DFT results

With rev-vdW-DF2, we obtain for PCl3 on clean Ir(111) (molecular adsorption, coverage 0.98 nm⁻²) (remark: the same calculation in r2SCAN+rVV10 missed its lab check; at best metastable, as a reacted form is lower in r2SCAN+rVV10) an adsorption energy E_ads (negative = exothermic) of -1.88 eV. Calculations on Al(CH3CH(CH2)CH3)2Cl* on γ-TiAl(110) with Al termination with RPBE//rev-vdW-DF2 (remark: the same calculation in rev-vdW-DF2 missed its lab check; some starts fell apart, so it may be short-lived) yield an E_ads (negative if bound) of -0.10 eV and an E_f (vs. Al(s), CH4(g), HCl(g), H2(g)) of 5.15 eV.